Computed values

tetragonal BaO2SSn [P4/mmm] | DFT (LDA) (remark: doubtful) | DOS near EF (about ±0.2 eV) 0.110 states/eV per atom
trigonal Bi2Ga2InSb [P3m1], (0001) biaxial strain, ε∥ = +1.5%, ε⊥ = 0 | DFT-r2SCAN | DOS near EF (about ±0.2 eV) 0.057 states/eV per atom | strain-induced change in total energy 4.450 meV per atom | ⟨σ∥⟩ (tension positive) 1.458 GPa
WHfSTe3 [P3m1], on the lattice of WMoSTe3 | rVV10 | DOS near EF (about ±0.2 eV) 0.637 states/eV per atom
hexagonal Si2V, ε_biax = +3% in the (0001) plane | DFT-PBEsol | DOS near EF (about ±0.2 eV) 0.554 states/eV per atom | strain-induced change in total energy 27.40 meV per atom | ⟨σ∥⟩ (tension positive) 11.09 GPa
monoclinic Ag2PbS4Sn [C2/m] | DFT-PBEsol | DOS near EF (about ±0.2 eV) 0.216 states/eV per atom
cubic Ge [Ia-3], ε_biax = +1.5% in the (110) plane | GFN1-xTB (tight binding) | DOS near EF (about ±0.2 eV) 0.182 states/eV per atom | strain-induced change in total energy 3.637 meV per atom | ⟨σ∥⟩ (tension positive) 1.645 GPa
orthorhombic IrMoPtW [Pmm2] | SCAN | DOS near EF (about ±0.2 eV) 0.429 states/eV per atom | average electron speed at the Fermi level 6.128 10⁵ m/s
monoclinic Fe3Li3Se4 [Cm] | DFT-PBEsol (remark: not the ground state) | DOS near EF (about ±0.2 eV) 0.922 states/eV per atom | DOS spin polarization near EF -79.18 % | maximum spin magnetic moment on a single atom 3.027 Bohr magnetons